Calculated properties

G0W0 from r²SCAN predicts that PdScTe [#62] (start: r²SCAN) has a G0W0 electron lifetime at 2 eV of 2.0 fs, an electron IMFP at 2 eV (G0W0) of 0.4 nm, a τ_h at 2 eV (G₀W₀) of 9.3 fs, a hot-hole inelastic mean free path λ_h at 2 eV from one-shot GW of 2.2 nm and an electron IMFP at 5 eV (G0W0) of 0.4 nm.
G0W0 from r²SCAN gives Al4Ge [#166] a G0W0 electron lifetime at 2 eV of 13.2 fs, an electron IMFP at 2 eV (G0W0) of 18.2 nm, an electron IMFP at 5 eV (G0W0) of 3.9 nm, a τ_h at 2 eV (G₀W₀) of 17.1 fs and a hot-hole inelastic mean free path λ_h at 2 eV from one-shot GW of 22.7 nm.
G0W0 from r²SCAN gives ordered Mg0.25Hg0.75 [#221] a G0W0 electron lifetime at 2 eV of 11.7 fs, an electron IMFP at 2 eV (G0W0) of 18.0 nm, an electron IMFP at 5 eV (G0W0) of 3.4 nm, a τ_h at 2 eV (G₀W₀) of 9.5 fs and a hot-hole inelastic mean free path λ_h at 2 eV from one-shot GW of 11.1 nm.
G0W0 from r²SCAN predicts that AuHgCd2 [#139] has a G0W0 electron lifetime at 2 eV of 16.7 fs, an electron IMFP at 2 eV (G0W0) of 22.9 nm, an electron IMFP at 5 eV (G0W0) of 5.0 nm, a τ_h at 2 eV (G₀W₀) of 10.9 fs and a hot-hole inelastic mean free path λ_h at 2 eV from one-shot GW of 14.1 nm.